formula  case  method  remark  result
amorphous indium gallium oxide with an atomic In:Ga ratio of 3:1  In atom (bonded to 5 O; 3.50 Å from the defect) at an O vacancy (charge 0; the missing O was bonded to 3 In and 1 Ga; nearest metals Ga at 1.6 Å, In at 2.0 Å, In at 2.3 Å, In at 2.7 Å and Ga at 3.4 Å)  LAK on r²SCAN geometries  such values missed their lab check, which had only other elements; a learned potential made the glass; it may ionize in a larger cell  quadrupole coupling C_Q of ¹¹⁵In 176 MHz
amorphous In-Zn oxide (In:Zn = 2:1)  In atom (bonded to 5 O; 3.87 Å from the defect) at an O vacancy with one H 3.7 Å away (charge -1; as H on metal; the missing O was bonded to 1 In and 2 Zn; the metals nearest to the vacant site are Zn at 1.7 Å, In at 1.8 Å, Zn at 1.8 Å, Zn at 3.0 Å and In at 3.4 Å)  HSE06 on r²SCAN geometries  such values missed their lab check, which had only other elements; a learned potential made the glass; it may ionize in a larger cell; metals trap two of the electrons, and in HSE06 such forms are almost never as stable as charge +1  quadrupole coupling C_Q of ¹¹⁵In 167 MHz
amorphous indium gallium oxide with an atomic In:Ga ratio of 1:1  In atom (bonded to 5 O at 2.04 to 2.32 Å), defect-free, melt-quenched sample 7  HSE06 on r²SCAN geometries  such values missed their lab check, which had only other elements; a learned potential made the glass  quadrupole coupling C_Q of ¹¹⁵In -435 MHz
amorphous oxide with a metal composition of In:Ga:Zn = 3:1:1  In atom (bonded to 5 O; 3.60 Å from the defect) at an O vacancy holding two H (charge +2; as one H on metal and a hydroxyl; the missing O was bonded to 1 In and 2 Ga; nearest metals Ga at 1.9 Å, Ga at 2.2 Å, In at 2.8 Å, In at 3.4 Å and In at 3.5 Å)  HSE06 on r²SCAN geometries  such values missed their lab check, which had only other elements; a learned potential made the glass  quadrupole coupling C_Q of ¹¹⁵In 63 MHz
amorphous In-Zn oxide (In:Zn = 5:1)  In atom (bonded to 4 O at 2.01 to 2.15 Å), defect-free, quenched sample 3  HSE06 on r²SCAN geometries  such values missed their lab check, which had only other elements; a learned potential made the glass  quadrupole coupling C_Q of ¹¹⁵In -404 MHz
amorphous oxide with a metal composition of In:Ga:Zn = 10:1:1  In atom (bonded to 5 O; 3.83 Å from the defect) at an O vacancy with one H 2.5 Å away (charge -1; as H on metal; the missing O was bonded to 2 In and 1 Ga; the metals nearest to the vacant site are In at 1.4 Å, Ga at 1.6 Å, In at 2.2 Å, In at 3.2 Å and In at 3.5 Å)  HSE06 on r²SCAN geometries  such values missed their lab check, which had only other elements; a learned potential made the glass; metals trap two of the electrons, and in HSE06 such forms are almost never as stable as charge +1  quadrupole coupling C_Q of ¹¹⁵In 195 MHz
In2O3 in the amorphous phase  In atom (bonded to 5 O; to 6 O without the defect; 2.66 Å from the defect) at an O vacancy holding one H (charge +1; as H on metal; the missing O was bonded to 4 In; nearest metals In at 1.9 Å, In at 2.2 Å, In at 2.2 Å, In at 2.7 Å and In at 3.4 Å)  LAK on r²SCAN geometries  such values missed their lab check, which had only other elements; a learned potential made the glass  quadrupole coupling C_Q of ¹¹⁵In 158 MHz
amorphous indium gallium oxide with an atomic In:Ga ratio of 2:1  In atom (bonded to 6 O; 3.00 Å from the defect) at interstitial H (charge +1; as a hydroxyl; nearest metals In at 2.3 Å, In at 2.5 Å, In at 2.8 Å, In at 2.8 Å and In at 2.8 Å)  LAK on r²SCAN geometries  such values missed their lab check, which had only other elements; a learned potential made the glass  quadrupole coupling C_Q of ¹¹⁵In 189 MHz
amorphous indium gallium oxide with an atomic In:Ga ratio of 1:2  In atom (bonded to 5 O at 2.00 to 2.36 Å), defect-free, melt-quenched sample 6  HSE06 on r²SCAN geometries  such values missed their lab check, which had only other elements; a learned potential made the glass  quadrupole coupling C_Q of ¹¹⁵In -319 MHz
amorphous oxide with a metal composition of In:Ga:Zn = 4:1:1  In atom (with a share of the trapped electrons; neighbours O at 2.11, 2.18 and 2.20 Å; nearest metal In at 2.77 Å; 2.84 Å from the defect) at interstitial H (charge -1; as a hydroxyl; nearest metals Ga at 2.5 Å, Ga at 2.5 Å, In at 2.6 Å, In at 2.7 Å and In at 2.8 Å)  HSE06 on r²SCAN geometries  such values missed their lab check, which had only other elements; a learned potential made the glass; the structure isn't a minimum in HSE06; metals trap two of the electrons, and in HSE06 such forms are almost never as stable as charge +1  quadrupole coupling C_Q of ¹¹⁵In 307 MHz; field-gradient asymmetry η 0.39
amorphous indium zinc oxide with an atomic In:Zn ratio of 1:3  In atom (with a share of the trapped electrons; neighbours O at 2.19, 2.24, 2.24 and 2.34 Å; nearest metal Zn at 2.78 Å; 2.46 Å from the defect) at interstitial H (charge -1; as a hydroxyl; nearest metals In at 2.5 Å, Zn at 2.5 Å, Zn at 2.6 Å, Zn at 2.6 Å and Zn at 2.7 Å)  DFT-r2SCAN  such values missed their lab check, which had only other elements; a learned potential made the glass; it may ionize in a larger cell; metals trap two of the electrons, and in HSE06 such forms are almost never as stable as charge +1; includes a lasting rearrangement of the glass  quadrupole coupling C_Q of ¹¹⁵In -172 MHz; field-gradient asymmetry η 0.77
amorphous oxide with a metal composition of In:Ga:Zn = 3:2:1  In atom (bonded to 5 O at 2.08 to 2.32 Å), defect-free, melt-quenched sample 4  DFT-r2SCAN  such values missed their lab check, which had only other elements; a learned potential made the glass  quadrupole coupling C_Q of ¹¹⁵In -285 MHz; field-gradient asymmetry η 0.78
amorphous indium zinc oxide with an atomic In:Zn ratio of 1:2  In atom (bonded to 6 O at 2.10 to 2.33 Å), defect-free, melt-quenched sample 7  HSE06 on r²SCAN geometries  such values missed their lab check, which had only other elements; a learned potential made the glass  quadrupole coupling C_Q of ¹¹⁵In 249 MHz
InGaZnO4 in the amorphous phase  In atom (bonded to 4 O and 1 H; to 5 O without the defect; 1.85 Å from the defect) at an O vacancy holding one H (charge -1; as H on metal; the missing O was bonded to 2 In, 1 Ga and 1 Zn; nearest metals In at 1.8 Å, Zn at 1.9 Å, Ga at 2.3 Å, In at 2.6 Å and Zn at 3.0 Å)  DFT-r2SCAN  such values missed their lab check, which had only other elements; a learned potential made the glass; it may ionize in a larger cell; metals trap two of the electrons, and in HSE06 such forms are almost never as stable as charge +1; the sign means little, as η is near 1  quadrupole coupling C_Q of ¹¹⁵In 198 MHz; field-gradient asymmetry η 0.97